DFT results

At the r²SCAN level, an In atom (bonded to 5 O; 2.68 Å from the defect) at interstitial H (charge -1; as a hydroxyl; nearest metals Zn at 2.4 Å, Ga at 2.4 Å, Zn at 2.5 Å, In at 2.7 Å and In at 2.8 Å) in amorphous InGaZnO₄ (a-InGaZnO₄) (remark: such values missed their lab check, which had only other elements; a learned potential made the glass; metals trap two of the electrons, and in HSE06 such forms are almost never as stable as charge +1) shows a ¹¹⁵In quadrupolar coupling constant C_Q of -331 MHz and an EFG asymmetry parameter η of 0.12.